First-principles data

formula & space group & method & remark & energy relative to the composition-weighted average of SnGe$_2$SiSe$_8$ and SnGe$_2$SiS$_8$ in their P2 forms [meV atom⁻¹] \\
\hline
ordered Sn$_{0.25}$Ge$_{0.5}$Si$_{0.25}$Se$_{1.75}$S$_{0.25}$ & P1 & WC & doubtful: it includes the strain energy of another functional's geometry & -2.567 \\